DFT results

According to PET-OMat-S (machine-learned potential), SnAgZr (F$\bar{4}$3m, No. 216) (remark: without LO-TO splitting) has a top optical phonon of 175 cm⁻¹.